Q: What does SCAN give for PdTeSe (P3m1, no. 156)?
A: The E_f is -0.37 eV per atom.